DFT results

tetragonal Mg6SbAsN2 (P4/mmm) | HSE | theoretical bandgap 1.69 eV
tetragonal Al4Cu (P4/mcc) | GGA-PBE | formation energy per atom 0.00 eV per atom